PET-OMat-S (machine-learned potential) run on Ir3Ni2 (C2/m, monoclinic) finished: ΔHf = -0.02 eV/atom
r2SCAN meta-GGA run on Zr3N4 (R-3m, rhombohedral), biaxial ε∥ = +1.6%, (0001) plane finished: minimum optical phonon frequency ω_min at the Γ point (imaginary modes negative) = 61.94 cm-1
DFT (PBEsol) run on NbRu3 (Pmm2, orthorhombic) finished: mean atomic volume = 14.3 A^3/atom
PET-OMAD-S (machine-learned potential) run on BaNiSn3 (I4mm, tetragonal), biaxial ε∥ = +2%, (001) plane (remark: without LO-TO splitting) finished: ω_max(Γ) = 200 cm-1